{"formula": "R-3m Bi4Te3(10-14) on P42/mnm MgH2(100)", "xc": "r2SCAN+rVV10", "work of separation W_sep [J/m²]": 0.35, "shortest distance across the interface [Å]": 1.90, "interface dipole [eV]": 0.36}
{"formula": "interface between NiSi2 and Si(111), with interfacial La", "xc": "DFT (r2SCAN)", "γ_int [J/m²]": 0.52}
{"formula": "hexagonal Pd2Si(0001) grown on orthorhombic SrZnO2(001)", "xc": "r2SCAN+rVV10", "shortest distance across the interface [Å]": 1.78, "interface dipole [eV]": 1.83}
{"formula": "cubic SrS(100) grown on rhombohedral RbLaSe2(10-11)", "xc": "r2SCAN+rVV10", "work of separation W_sep [J/m²]": 0.36, "shortest distance across the interface [Å]": 3.03, "interface dipole [eV]": 0.18}
{"formula": "TiAl(101) bonded to TiO2-terminated SrTiO3(001)", "xc": "r2SCAN+rVV10", "equilibrium interface separation d_eq [Å]": 1.40}
{"formula": "Te_Si at the NiSi(001)/Si(001) interface", "case": "2D concentration of 0.56×10¹⁴ atoms per cm²", "xc": "DFT (r2SCAN)", "remark": "a nearly equal site gives another shift; the contact is strongly strained; the reference site may not be converged; an idealized interface; this method failed its lab check", "interfacial segregation energy (Si bulk reference) [eV]": -2.17, "ΔE_seg (NiSi bulk → interface) [eV]": -2.29}
{"formula": "cubic Nb3Au(100) grown on HfO2(100) [Pca21]", "xc": "r2SCAN+rVV10", "shortest distance across the interface [Å]": 2.20, "interface dipole [eV]": -0.32}
{"formula": "cubic Nb(111) grown on triclinic In4Sn3O12(001)", "xc": "r2SCAN+rVV10", "remark": "this method failed a lab check: work of separation", "work of separation W_sep [J/m²]": 3.83}
{"formula": "tetragonal AlInAs2(112) [zincblende (110)] grown on tetragonal CaO2(001)", "xc": "r2SCAN+rVV10", "work of separation W_sep [J/m²]": 1.57, "shortest distance across the interface [Å]": 1.73, "interface dipole [eV]": 0.65}
{"formula": "interface between Nb5Si3 and Si(111), with interfacial Se", "xc": "r2SCAN with HSE06 band edges", "remark": "this method failed its lab check", "n-type Schottky barrier height [eV]": 0.31, "p-type Schottky barrier height [eV]": 0.81}
{"formula": "cubic Ni3Ge(100) grown on triclinic HfZrO4(001) [baddeleyite (001)]", "xc": "r2SCAN+rVV10", "shortest distance across the interface [Å]": 1.90, "interface dipole [eV]": 0.35}
{"formula": "Y(0001) bonded to V-terminated VB2(0001)", "xc": "r2SCAN+rVV10", "equilibrium interface separation d_eq [Å]": 2.56}
{"formula": "cubic MgPd(110) grown on cubic AlSb(110)", "xc": "r2SCAN+rVV10", "shortest distance across the interface [Å]": 2.46, "interface dipole [eV]": -0.34}
{"formula": "InxGa1−xP (x = 0.3125)/Ge (substrate: In0.3125Ga0.6875P(110))", "xc": "HSE06 with spin–orbit coupling", "remark": "this method failed a lab check: barrier for electrons", "barrier height for electrons going from In0.3125Ga0.6875P to Ge [eV]": -0.428}
{"formula": "cubic NdZn(110) grown on tetragonal SnO(001)", "xc": "r2SCAN+rVV10", "shortest distance across the interface [Å]": 3.08, "interface dipole [eV]": -0.46}
{"formula": "HfO2–crystalline Ru3Ni interface, with 7 interfacial O atoms per nm²", "xc": "DFT (r2SCAN)", "remark": "a learned potential made the glass; this method failed its lab check", "effective work function (EWF) [eV]": 5.426}
{"formula": "Zn(0001) bonded to SrHfO3(001)", "xc": "r2SCAN+rVV10", "equilibrium interface separation d_eq [Å]": 2.42}
{"formula": "trigonal Te(10-10)/orthorhombic YCrO3(100) junction", "xc": "r2SCAN+rVV10 with HSE06 band edges", "barrier height for holes going from Te to YCrO3 [eV]": 1.88, "barrier height for electrons going from YCrO3 to Te [eV]": -2.14}
{"formula": "cubic Ge(110)/tetragonal InGaAs2(100) [zincblende (110)] junction", "xc": "r2SCAN+rVV10", "remark": "not checked against measurements", "barrier height for holes going from Ge to InGaAs2 [eV]": 0.38, "barrier height for electrons going from InGaAs2 to Ge [eV]": 0.51}
{"formula": "cubic NbFeSb(110)/cubic ZnTe(110) junction", "xc": "r2SCAN+rVV10 with HSE06 band edges", "barrier height for holes going from NbFeSb to ZnTe [eV]": 0.71, "barrier height for electrons going from ZnTe to NbFeSb [eV]": -0.06}
{"formula": "monolayer Sb2Te3 on TaSe2", "xc": "r2SCAN+rVV10", "work per unit area to rigidly separate the interface [J/m²]": 0.296, "interfacial separation d_int [Å]": 3.387, "work function Φ of the contact [eV]": 5.616, "VL shift on addition of the two-dimensional layer [eV]": -0.622}
{"formula": "interface between Ni2B and F-terminated diamond(111)", "xc": "r2SCAN with HSE06 band edges", "remark": "this method failed its lab check", "n-type Schottky barrier height [eV]": 1.03, "p-type Schottky barrier height [eV]": 4.27}
{"formula": "AlAs0.3125Sb0.6875/InAs on GaSb(110)", "xc": "HSE06 with spin–orbit coupling", "barrier height for electrons going from AlAs0.3125Sb0.6875 to InAs [eV]": -1.321, "barrier height for holes going from AlAs0.3125Sb0.6875 to InAs [eV]": 0.114, "calculated energy gap of AlAs0.3125Sb0.6875 [eV]": 1.460, "calculated energy gap of InAs [eV]": 0.253}
{"formula": "Rh(111) bonded to polar orthorhombic hafnia-type HfO2(110)", "xc": "r2SCAN+rVV10", "remark": "this method failed a lab check: a work of adhesion's change between two substrates", "work of separation W_sep [J/m²]": 1.86, "adhesion work (no more than twice the surface energy of the metal) [J/m²]": 1.86, "contact angle (CA) [deg]": 108}